Task: estimate the r2SCAN result for HfZrNbN3 (I4mm).
Answer: formation energy -1.74 eV per atom

Q: What does PBE+D3(BJ) give for Cs2HgInBr6 (P4/mmm) (remark: doubtful: it includes the strain energy of another functional's geometry)?
A: The formation energy is -1.35 eV per atom.

Task: estimate the PBE result for MgCo6Ge6 (P6/mmm, #191).
Answer: formation energy -0.23 eV per atom

Task: estimate the PBE result for ordered CdSe0.5Te0.5 (R3m, #160).
Answer: formation energy -0.50 eV per atom